First-principles data

compound & symmetry & case & method & result \\
\hline
Bi2PbTe2Se2 & #62 & - & HSE06+D3 & ΔE_f -0.35 eV per atom \\
MgAgSb & F-43m & (110) surface & r2SCAN & work function φ 4.16 eV \\
AlZnBS4 & #82 & - & DD-r2SCANH with spin-orbit coupling & calculated E_gap 4.65 eV \\
copper nickel vanadium oxide CuNiV2O7 & #14 & temperature: 300 & r2SCAN & fractional four-phonon contribution to the inverse lifetime of heat-carrying phonons at room temperature from Boltzmann transport theory at the r2SCAN level 6.9 %; cutoff MFP giving half of the total lattice thermal conductivity at room temperature by the BTE with the r2SCAN meta-GGA 39.2 nm \\
titanium niobium oxide Ti2NbO3 & #189 & - & r2SCAN+U & ΔE_f -2.44 eV per atom \\
ReTa5Cs6OCl4F30 & #1 & - & r2SCAN+rVV10 & G 6 GPa; Young's modulus (Y) 15 GPa \\
D019 SnFe3 & - & double counting: fixed, bands: r2scan, kelvin: 600 & r2SCAN+DMFT at 600 K with a fixed double counting & relative resistivity variation (assumed scattering rate 1/τ → 0.1/τ) 5 %; DMFT-calculated S²/ρ in the PM phase at 600 K 0.5 μW/(cm K²); κ_e(600 K) from paramagnetic DMFT 10.1 W/m-K \\
lanthanum molybdenum oxide La2MoO6 & #121 & - & r2SCANh & static k value 14.3 \\
La2Sn2O7 & Fd-3m & temperature: 300 & Boltzmann equation in PET-MAD, on a structure that the potential relaxed and DFT didn't & average lattice thermal conductivity at room temperature from the Boltzmann transport equation with a machine-learned potential 5.88 W/m-K; κ_L along the highest-κ_L direction (BTE, MLIP, 300 K) 5.88 W/m-K; lattice thermal conductivity along the least conductive direction at room temperature (BTE, machine-learned potential) 5.88 W/m-K; max/min LTC anisotropy at room temperature (MLIP-BTE) 1.00; MLIP-BTE average κ_lat at room temperature with no isotope scattering 5.90 W/m-K; average phonon broadening relative to mode frequency at room temperature from the BTE with a machine-learning force field 2.20 % \\
scandium gallium silicide Sc2GaSi & #38 & (110) surface plane & r2SCAN & work function φ 4.08 eV \\
titanium tungsten carbide TiWC2 & #166 & (10-17) surface plane & r2SCAN & surface energy 2.37 J/m^2 \\
W3MoAl4B4 & Amm2 & - & Meep, on r2SCAN & pass-axis transmittance of the wire grid at 365 nm 58 % \\